Calculated properties

| compound | space group | case | method | remark | result |
|---|---|---|---|---|---|
| ScPa<sub>3</sub>N<sub>4</sub> (scandium protactinium nitride) | P4/nmm, no. 129 | - | DFT-r2SCAN | - | volume 14 Å³ per atom |
| Ba<sub>2</sub>BiV<sub>2</sub>O<sub>7</sub>(PO<sub>4</sub>) | P2<sub>1</sub>/c, no. 14 | (101) slab | DFT-r2SCAN | - | surface energy 0.6 J/m^2 |
| Sr2AlSbO6 | Fm-3m | - | r²SCAN+rVV10 | - | volume 12 Å³ per atom |
| LuHf<sub>2</sub>Ta<sub>4</sub>N<sub>8</sub> (lutetium hafnium tantalum nitride) | Cmcm, no. 63 | - | DFT-r2SCAN | - | G 194 GPa; elastic modulus (E) 471 GPa |
| K<sub>2</sub>Sc<sub>6</sub>Te<sub>9</sub> (potassium scandium telluride) | P6<sub>3</sub>/mcm, no. 193 | - | r²SCAN+rVV10 | - | total magnetic moment per atom 0.0 Bohr magnetons per atom |
| YCdTiO<sub>4</sub>F | Pnma, no. 62 | - | DFT-HSE06 | - | volume 14 Å³ per atom |
| Mn<sub>3</sub>Fe<sub>10</sub>Au<sub>3</sub>N<sub>14</sub> (manganese iron gold nitride) | R-3m, no. 166 | - | DFT-r2SCAN | - | volume 11 Å³ per atom |
| K2Sc3Zr6O6N6 | Cm | - | DFT-r2SCAN | - | volume 14 Å³ per atom |
| stannite Cu<sub>2</sub>MgSnSe<sub>4</sub> | - | - | DFT-HSE06 | - | theoretical lowest direct bandgap 0.98 eV; theoretical band gap including spin-orbit coupling 0.90 eV |
| FrAt | Pm-3m, no. 221 | - | r²SCAN+rVV10 | - | volume 52 Å³ per atom |
| NaLi<sub>11</sub>Cu<sub>5</sub>AgSn<sub>6</sub> | P3m1, no. 156 | - | DFT-r2SCAN | - | incompressibility 53 GPa |
| Sc<sub>2</sub>HfC<sub>3</sub> (scandium hafnium carbide) | Immm, no. 71 | (112) slab | the study of adsorption in HSE06+D4 (starting from r²SCAN's structures) | - | ΔE_O* (HSE06+D4) -2.88 eV |
| Cs4TlPb2BiF12 | R-3 | - | PBE0 | - | volume 23 Å³ per atom |
| Pb<sub>5</sub>La<sub>2</sub>S<sub>8</sub> (lead lanthanum sulfide) | C2/m, no. 12 | neutral S monovacancy | r²SCAN+rVV10 | - | total magnetic moment difference (cell with one vacancy minus perfect cell) 0.00 μ_B |
| CsLiZn12Al2 | Amm2 | - | r²SCAN+rVV10 | - | ΔH<sub>f</sub> 0.0 eV/atom |
| CaCu6O8 | Fm-3m | - | DFT-r2SCAN | the magnetic order is undecided | total magnetic moment per atom 0.1 Bohr magnetons per atom |
| Ba3Cu4Si2 | Cmmm | (201) surface | DFT-r2SCAN | - | work function 2.8 eV |
| V<sub>2</sub>MnCo<sub>2</sub>Si (vanadium manganese cobalt silicide) | I4<sub>1</sub>/amd, no. 141 | - | DFT-r2SCAN | the magnetic order is undecided | largest site-resolved magnetic moment 3.51 μ_B; magnetization 0.00 T; spin polarization ratio at the Fermi energy (absolute value) 0.00 %; energy of the lowest non-ferromagnetic order relative to the ferromagnetic state -3 meV per magnetic atom |
| Ta-Pd-Al compound TaPd<sub>6</sub>Al | P6<sub>3</sub>/mmc, no. 194 | neutral Pd monovacancy | r²SCAN with the RPA's correction | - | RPA-corrected palladium vacancy formation energy 2.26 eV |
| MgAl<sub>6</sub>O<sub>10</sub> (magnesium aluminum oxide) | Cm, no. 8 | - | DFT-HSE06 | - | theoretical band gap 5.5 eV |
| CaOsO3 | Pnma | no spin | DFT-r2SCAN | - | ΔH<sub>f</sub> -1.9 eV/atom |
| PdSeS | P21 | - | r²SCAN+rVV10 | - | total magnetic moment per atom 0.0 Bohr magnetons per atom |
| SrLa6ThZr6N14 | R-3 | - | DFT-r2SCAN | - | ρ<sub>calc</sub> 7.47 g/cm3; energy relative to the most stable decomposition products 63 meV per atom; cohesive energy 6.40 eV/atom; electronic DOS g(E<sub>F</sub>) 0.27 per eV per atom |
| Ni-Tl-Pb-Bi compound Ni<sub>2</sub>TlPb<sub>2</sub>Bi<sub>4</sub> | Pmn2<sub>1</sub>, no. 31 | (001) slab, spin-unpolarized | DFT-r2SCAN | - | surface energy 0.1 J/m^2 |